Relaxed structures from a DFT study of NH2 adsorbed on Mo(321) precovered with 9.0 CO per nm²

They can include metastable forms and reference structures, such as a clean host or a free molecule. Learned potentials proposed many of the starting structures, and made any amorphous part.

A slab (C10H2Mo66NO10), relaxed in rev-vdW-DF2 with the first 30 atoms held:
89
Lattice="9.9571 0 0 -1.9914 11.1768 0 0 0 25" pbc="T T F"
Mo 0 0 6
Mo 7.966 1.863 6
Mo 5.974 3.726 6
Mo 3.983 5.588 6
Mo 1.991 7.451 6
Mo 0 9.314 6
Mo 2.987 0.532 6.841
Mo 0.996 2.395 6.841
Mo 8.961 4.258 6.841
Mo 6.97 6.121 6.841
Mo 4.978 7.983 6.841
Mo 2.987 9.846 6.841
Mo 5.974 1.065 7.683
Mo 3.983 2.927 7.683
Mo 1.991 4.79 7.683
Mo 0 6.653 7.683
Mo 7.966 8.516 7.683
Mo 5.974 10.379 7.683
Mo 8.961 1.597 8.525
Mo 6.97 3.46 8.525
Mo 4.978 5.322 8.525
Mo 2.987 7.185 8.525
Mo 0.996 9.048 8.525
Mo -0.996 10.911 8.525
Mo 3.983 0.266 9.366
Mo 1.991 2.129 9.366
Mo 0 3.992 9.366
Mo 7.966 5.854 9.366
Mo 5.974 7.717 9.366
Mo 3.983 9.58 9.366
Mo 6.974 0.794 10.204
Mo 4.972 2.674 10.201
Mo 2.977 4.523 10.196
Mo 0.989 6.366 10.179
Mo -0.975 8.255 10.177
Mo 6.989 10.094 10.191
Mo 3.989 6.909 10.998
Mo 0.045 1.312 11.064
Mo 8.008 3.187 11.071
Mo 5.997 5.038 11.07
Mo 2.026 8.784 11.087
Mo 0.031 10.642 11.061
Mo 4.995 0.016 11.885
Mo 3.042 1.832 11.912
Mo 1.026 3.712 11.921
Mo -0.985 5.585 11.876
Mo 6.977 7.422 11.898
Mo 4.986 9.298 11.916
Mo 8.025 0.477 12.674
Mo 6.01 2.343 12.709
Mo 3.973 4.253 12.735
Mo -0.005 7.903 12.661
Mo 7.967 9.759 12.716
Mo 2.043 6.106 12.779
Mo 5.016 6.738 13.514
Mo 3.023 8.569 13.487
Mo 8.867 2.927 13.559
Mo 6.866 4.761 13.577
Mo 0.979 1.059 13.67
Mo 1.031 10.356 13.701
Mo 1.904 3.487 14.322
C 5.198 3.69 14.415
Mo -0.266 5.246 14.445
Mo 7.916 7.204 14.431
Mo 4.062 11.018 14.392
C 7.366 1.719 14.456
Mo 3.898 1.905 14.501
Mo 5.989 9.239 14.48
C -0.123 8.789 14.581
C 7.673 10.784 14.581
C 2.071 6.772 14.652
C 5.77 7.107 15.277
C 3.155 0.027 15.471
C 0.484 1.751 15.492
O 6.963 1.352 15.609
O 4.888 3.315 15.621
O -0.643 8.393 15.641
O 7.156 10.517 15.696
C 8.213 4.888 15.768
O 2.17 7.183 15.768
N 1.108 4.526 15.975
C 3.898 9.823 16.038
O 6.523 7.701 16.114
O 3.349 0.724 16.441
H 1.675 5.271 16.399
O 0.158 1.877 16.61
H 0.699 3.975 16.735
O 7.533 4.632 16.694
O 3.836 9.284 17.064

A slab (C10H2Mo66NO10), relaxed in rev-vdW-DF2 with the first 30 atoms held:
89
Lattice="9.9571 0 0 -1.9914 11.1768 0 0 0 25" pbc="T T F"
Mo 0 0 6
Mo 7.966 1.863 6
Mo 5.974 3.726 6
Mo 3.983 5.588 6
Mo 1.991 7.451 6
Mo 0 9.314 6
Mo 2.987 0.532 6.841
Mo 0.996 2.395 6.841
Mo 8.961 4.258 6.841
Mo 6.97 6.121 6.841
Mo 4.978 7.983 6.841
Mo 2.987 9.846 6.841
Mo 5.974 1.065 7.683
Mo 3.983 2.927 7.683
Mo 1.991 4.79 7.683
Mo 0 6.653 7.683
Mo 7.966 8.516 7.683
Mo 5.974 10.379 7.683
Mo 8.961 1.597 8.525
Mo 6.97 3.46 8.525
Mo 4.978 5.322 8.525
Mo 2.987 7.185 8.525
Mo 0.996 9.048 8.525
Mo -0.996 10.911 8.525
Mo 3.983 0.266 9.366
Mo 1.991 2.129 9.366
Mo 0 3.992 9.366
Mo 7.966 5.854 9.366
Mo 5.974 7.717 9.366
Mo 3.983 9.58 9.366
Mo 6.973 0.806 10.187
Mo 4.963 2.663 10.187
Mo 2.973 4.513 10.165
Mo 1.006 6.377 10.192
Mo -0.984 8.236 10.206
Mo 6.971 10.106 10.198
Mo 7.965 3.198 11.023
Mo 5.977 5.043 11.012
Mo 0.048 10.626 11.043
Mo 0.048 1.329 11.083
Mo 4.011 6.922 11.055
Mo 2.032 8.77 11.062
Mo 3.034 1.847 11.898
Mo 0.978 3.74 11.896
Mo 8.964 5.543 11.914
Mo 6.992 7.418 11.937
Mo 5.03 9.318 11.924
Mo 3.025 11.165 11.889
Mo 8.042 0.504 12.676
Mo 6.008 2.357 12.717
Mo 4.003 4.256 12.7
Mo 2.073 5.997 12.7
Mo 0.079 7.835 12.695
Mo 8.076 9.748 12.726
Mo 0.969 1.11 13.538
Mo 5.062 6.696 13.589
Mo 2.956 8.458 13.638
Mo 8.893 2.909 13.699
Mo 6.95 4.782 13.666
Mo 0.945 10.401 13.661
Mo 1.883 3.481 14.281
C 7.202 1.789 14.413
C 5.143 3.831 14.444
Mo 8.023 7.371 14.417
C -0.575 9.104 14.39
C 7.367 10.981 14.358
Mo 3.94 11.082 14.36
Mo 3.83 1.966 14.509
C 1.566 7.097 14.481
Mo 5.876 9.402 14.5
Mo -0.06 5.477 14.584
C 2.704 0.237 15.333
C 2.739 9.464 15.341
C 7.709 5.286 15.383
C 5.06 7.54 15.38
O 6.788 1.354 15.555
C 9.32 2.542 15.629
O 4.823 3.403 15.623
O 1.089 6.969 15.639
O -0.982 8.746 15.572
O 7.008 10.717 15.58
N 1.288 4.45 16.008
O 8.37 5.806 16.299
O 3.029 10.065 16.347
O 2.859 0.867 16.359
H 1.938 5.144 16.399
O 5.325 8.209 16.368
O 9.424 2.303 16.762
H 0.873 3.936 16.791

A slab (C10H2Mo66NO10), relaxed in rev-vdW-DF2 with the first 30 atoms held:
89
Lattice="9.9571 0 0 -1.9914 11.1768 0 0 0 25" pbc="T T F"
Mo 0 0 6
Mo 7.966 1.863 6
Mo 5.974 3.726 6
Mo 3.983 5.588 6
Mo 1.991 7.451 6
Mo 0 9.314 6
Mo 2.987 0.532 6.841
Mo 0.996 2.395 6.841
Mo 8.961 4.258 6.841
Mo 6.97 6.121 6.841
Mo 4.978 7.983 6.841
Mo 2.987 9.846 6.841
Mo 5.974 1.065 7.683
Mo 3.983 2.927 7.683
Mo 1.991 4.79 7.683
Mo 0 6.653 7.683
Mo 7.966 8.516 7.683
Mo 5.974 10.379 7.683
Mo 8.961 1.597 8.525
Mo 6.97 3.46 8.525
Mo 4.978 5.322 8.525
Mo 2.987 7.185 8.525
Mo 0.996 9.048 8.525
Mo -0.996 10.911 8.525
Mo 3.983 0.266 9.366
Mo 1.991 2.129 9.366
Mo 0 3.992 9.366
Mo 7.966 5.854 9.366
Mo 5.974 7.717 9.366
Mo 3.983 9.58 9.366
Mo 6.972 0.794 10.192
Mo 4.965 2.666 10.195
Mo 2.975 4.511 10.167
Mo 1.009 6.383 10.191
Mo -0.983 8.245 10.189
Mo 6.969 10.105 10.2
Mo 7.969 3.201 11.026
Mo 5.969 5.042 11.014
Mo 4.015 6.928 11.039
Mo 0.044 10.623 11.04
Mo 0.051 1.326 11.091
Mo 2.038 8.78 11.08
Mo 3.037 1.841 11.908
Mo 0.984 3.733 11.901
Mo 8.957 5.555 11.87
Mo 7.001 7.428 11.936
Mo 5.013 9.311 11.936
Mo 3.02 11.164 11.873
Mo 8.048 0.51 12.691
Mo 6.006 2.347 12.728
Mo 3.996 4.265 12.705
Mo 2.078 6.029 12.676
Mo 0.071 7.862 12.722
Mo 8.061 9.755 12.712
Mo 0.988 1.087 13.538
Mo 5.049 6.714 13.571
Mo 2.944 8.435 13.62
Mo 0.975 10.419 13.649
Mo 8.899 2.896 13.686
Mo 6.949 4.785 13.658
Mo 1.897 3.484 14.291
C 7.219 1.762 14.441
Mo 0.007 5.447 14.431
Mo 8.054 7.386 14.42
C -0.526 9.155 14.425
Mo 3.928 11.005 14.371
C 7.346 10.968 14.358
Mo 3.873 1.981 14.515
C 5.173 3.85 14.453
C 1.365 7.062 14.484
Mo 5.882 9.371 14.539
C 7.831 5.293 15.326
C 2.958 0.16 15.396
C 5.184 7.452 15.398
O 1.987 7.726 15.389
C -0.313 2.524 15.519
O 6.82 1.346 15.58
O 4.838 3.43 15.632
O -0.949 8.786 15.587
O 7.04 10.712 15.592
N 1.421 4.736 15.913
C 3.375 10.075 16.111
H 2.121 5.43 16.2
O 8.438 5.942 16.214
O 3.07 0.865 16.379
O 5.481 8.097 16.392
O -0.058 2.307 16.644
H 1.012 4.319 16.757
O 3.115 9.669 17.156

A slab (C10H2Mo66NO10), relaxed in rev-vdW-DF2 with the first 30 atoms held:
89
Lattice="9.9571 0 0 -1.9914 11.1768 0 0 0 25" pbc="T T F"
Mo 0 0 6
Mo 7.966 1.863 6
Mo 5.974 3.726 6
Mo 3.983 5.588 6
Mo 1.991 7.451 6
Mo 0 9.314 6
Mo 2.987 0.532 6.841
Mo 0.996 2.395 6.841
Mo 8.961 4.258 6.841
Mo 6.97 6.121 6.841
Mo 4.978 7.983 6.841
Mo 2.987 9.846 6.841
Mo 5.974 1.065 7.683
Mo 3.983 2.927 7.683
Mo 1.991 4.79 7.683
Mo 0 6.653 7.683
Mo 7.966 8.516 7.683
Mo 5.974 10.379 7.683
Mo 8.961 1.597 8.525
Mo 6.97 3.46 8.525
Mo 4.978 5.322 8.525
Mo 2.987 7.185 8.525
Mo 0.996 9.048 8.525
Mo -0.996 10.911 8.525
Mo 3.983 0.266 9.366
Mo 1.991 2.129 9.366
Mo 0 3.992 9.366
Mo 7.966 5.854 9.366
Mo 5.974 7.717 9.366
Mo 3.983 9.58 9.366
Mo 6.991 0.796 10.197
Mo 4.988 2.651 10.199
Mo 2.989 4.529 10.193
Mo 0.989 6.397 10.193
Mo -1.011 8.24 10.191
Mo 6.98 10.094 10.203
Mo 1.977 8.764 11.009
Mo 0.012 10.642 11.023
Mo 0.042 1.332 11.053
Mo 8.011 3.178 11.064
Mo 6.027 5.036 11.067
Mo 4.005 6.914 11.084
Mo 3.048 1.873 11.905
Mo 1.028 3.716 11.871
Mo -0.945 5.551 11.909
Mo 6.977 7.447 11.906
Mo 4.96 9.304 11.854
Mo 2.993 11.145 11.935
Mo 8.032 0.376 12.681
Mo 6.1 2.274 12.724
Mo 4.107 4.203 12.717
Mo 2.003 6.056 12.719
Mo -0.021 7.993 12.726
Mo 7.996 9.81 12.749
Mo 0.98 1.022 13.533
Mo 4.887 6.711 13.548
Mo 2.884 8.509 13.64
Mo 1.031 10.428 13.55
Mo 8.961 2.88 13.696
Mo 6.937 4.8 13.656
Mo 7.879 7.234 14.278
C 7.455 1.625 14.443
C 5.372 3.44 14.393
Mo 1.969 3.576 14.385
C 3.277 5.403 14.368
C 1.209 7.44 14.435
Mo 5.856 9.026 14.411
Mo 4.107 11.026 14.402
Mo 3.874 1.878 14.518
Mo -0.11 5.642 14.507
C 0.144 0.344 15.237
C 3.732 8.953 15.338
C 8.928 3.832 15.421
C 6.372 5.552 15.439
C 1.134 11.154 15.388
O 7.032 1.224 15.597
O 5.039 3.127 15.613
O 2.939 5.086 15.563
O 0.867 7.053 15.628
N 7.227 8.362 15.916
C 1.492 2.725 16.199
O 4.449 9.524 16.193
O 9.71 0.025 16.29
H 7.814 9.119 16.285
O 3.435 0.629 16.373
O 9.094 4.533 16.4
O 6.021 5.749 16.541
H 6.789 7.881 16.711
O 1.271 2.393 17.277

A slab (C10H2Mo66NO10), relaxed in rev-vdW-DF2 with the first 30 atoms held:
89
Lattice="9.9571 0 0 -1.9914 11.1768 0 0 0 25" pbc="T T F"
Mo 0 0 6
Mo 7.966 1.863 6
Mo 5.974 3.726 6
Mo 3.983 5.588 6
Mo 1.991 7.451 6
Mo 0 9.314 6
Mo 2.987 0.532 6.841
Mo 0.996 2.395 6.841
Mo 8.961 4.258 6.841
Mo 6.97 6.121 6.841
Mo 4.978 7.983 6.841
Mo 2.987 9.846 6.841
Mo 5.974 1.065 7.683
Mo 3.983 2.927 7.683
Mo 1.991 4.79 7.683
Mo 0 6.653 7.683
Mo 7.966 8.516 7.683
Mo 5.974 10.379 7.683
Mo 8.961 1.597 8.525
Mo 6.97 3.46 8.525
Mo 4.978 5.322 8.525
Mo 2.987 7.185 8.525
Mo 0.996 9.048 8.525
Mo -0.996 10.911 8.525
Mo 3.983 0.266 9.366
Mo 1.991 2.129 9.366
Mo 0 3.992 9.366
Mo 7.966 5.854 9.366
Mo 5.974 7.717 9.366
Mo 3.983 9.58 9.366
Mo 6.979 0.804 10.182
Mo 4.976 2.654 10.22
Mo 2.991 4.521 10.228
Mo 0.996 6.382 10.188
Mo -1.004 8.233 10.157
Mo 6.969 10.105 10.177
Mo 0.035 1.338 11.034
Mo 0.021 10.651 11.028
Mo 8.002 3.193 11.056
Mo 6.012 5.032 11.058
Mo 4.027 6.895 11.071
Mo 2.034 8.767 11.059
Mo 3.035 1.82 11.939
Mo 1.034 3.707 11.916
Mo -0.957 5.549 11.903
Mo 6.988 7.468 11.894
Mo 4.986 9.331 11.878
Mo 2.996 11.15 11.928
Mo 8.059 0.435 12.65
Mo 6.068 2.274 12.743
Mo 1.982 6.119 12.705
Mo -0.012 7.985 12.657
Mo 8.048 9.784 12.668
Mo 4.015 4.174 12.78
Mo 4.902 6.666 13.537
Mo 1.023 1.01 13.615
Mo 2.983 8.463 13.59
Mo 1.095 10.33 13.609
Mo 8.954 2.957 13.668
Mo 6.897 4.808 13.678
Mo 7.885 7.235 14.265
C 7.465 1.599 14.422
Mo 1.993 3.765 14.384
C 3.31 5.672 14.447
C 1.088 7.696 14.415
Mo 3.897 11.082 14.444
C 5.406 3.387 14.452
Mo -0.105 5.677 14.488
Mo 5.86 9.185 14.478
C 7.521 10.839 14.473
Mo 3.781 1.815 14.611
C 1.607 1.74 15.314
C 9.062 3.833 15.432
C 1.807 10.814 15.353
C 6.362 5.435 15.506
O 7.065 1.244 15.57
O 5.023 3.096 15.641
O 2.838 5.261 15.572
O 0.785 7.231 15.582
O 7.041 10.724 15.62
C 4.355 8.758 15.762
N 7.153 8.171 15.944
O 4.566 0.096 16.232
O 2.216 2.36 16.221
O -0.641 4.508 16.411
H 7.732 8.897 16.387
O 6.04 5.586 16.619
H 6.702 7.626 16.684
O 3.679 8.452 16.675

A slab (C10Mo66O10), relaxed in rev-vdW-DF2 with the first 30 atoms held:
86
Lattice="9.9571 0 0 -1.9914 11.1768 0 0 0 25" pbc="T T F"
Mo 0 0 6
Mo 7.966 1.863 6
Mo 5.974 3.726 6
Mo 3.983 5.588 6
Mo 1.991 7.451 6
Mo 0 9.314 6
Mo 2.987 0.532 6.841
Mo 0.996 2.395 6.841
Mo 8.961 4.258 6.841
Mo 6.97 6.121 6.841
Mo 4.978 7.983 6.841
Mo 2.987 9.846 6.841
Mo 5.974 1.065 7.683
Mo 3.983 2.927 7.683
Mo 1.991 4.79 7.683
Mo 0 6.653 7.683
Mo 7.966 8.516 7.683
Mo 5.974 10.379 7.683
Mo 8.961 1.597 8.525
Mo 6.97 3.46 8.525
Mo 4.978 5.322 8.525
Mo 2.987 7.185 8.525
Mo 0.996 9.048 8.525
Mo -0.996 10.911 8.525
Mo 3.983 0.266 9.366
Mo 1.991 2.129 9.366
Mo 0 3.992 9.366
Mo 7.966 5.854 9.366
Mo 5.974 7.717 9.366
Mo 3.983 9.58 9.366
Mo 6.974 0.786 10.197
Mo 4.977 2.667 10.207
Mo 2.983 4.529 10.201
Mo 0.987 6.37 10.171
Mo -0.978 8.257 10.176
Mo 6.989 10.093 10.19
Mo 3.991 6.905 10.985
Mo 0.044 1.307 11.065
Mo 8.014 3.186 11.07
Mo 6.009 5.038 11.07
Mo 2.025 8.785 11.095
Mo 0.034 10.646 11.064
Mo 4.987 0.003 11.896
Mo 3.042 1.833 11.916
Mo 1.041 3.703 11.908
Mo -0.967 5.58 11.891
Mo 6.982 7.43 11.885
Mo 4.982 9.288 11.912
Mo -0.004 7.927 12.639
Mo 8.014 0.479 12.668
Mo 6.033 2.33 12.7
Mo 4.007 4.248 12.713
Mo 7.954 9.782 12.729
Mo 2.038 6.103 12.826
Mo 5.018 6.746 13.504
Mo 3.015 8.514 13.496
Mo 8.875 2.912 13.586
Mo 6.856 4.758 13.561
Mo 0.986 1.052 13.678
Mo 1.035 10.347 13.725
Mo 1.95 3.515 14.274
C 5.256 3.645 14.408
Mo 7.954 7.189 14.425
Mo 4.07 10.954 14.374
C 7.42 1.661 14.486
Mo 3.901 1.915 14.495
Mo -0.36 5.267 14.466
Mo 6.05 9.23 14.477
C 0.027 8.712 14.606
C 7.722 10.799 14.637
C 1.839 5.747 14.724
C 5.837 7.074 15.253
C 3.135 0.051 15.482
C 0.598 1.909 15.488
O 6.964 1.284 15.611
O 4.925 3.3 15.615
O -0.492 8.247 15.641
O 7.166 10.546 15.731
O 1.503 5.174 15.812
C 3.652 9.564 15.796
C 8.329 4.516 15.858
O 6.581 7.698 16.091
O 3.334 0.755 16.443
O 0.341 2.076 16.619
O 3.41 8.824 16.67
O 7.714 4.162 16.783
